Simulation summary

Crystal & Space group & System & Method & Result \\
\hline
Ca$_2$HfTaN$_4$ & P2/m & neutral N$_{i}$, 32-atom cell & BEEF-vdW & density of states within about 0.4 eV of the Fermi energy 0.200 states/eV per atom \\
CrPt$_2$Al & P4/mmm & neutral Al$_{Cr}$, 32-atom cell & DFT-r2SCAN & average outward displacement of the defect's nearest neighbors -0.016 Å; maximum host-atom displacement Δr$_{max}$ 0.054 Å \\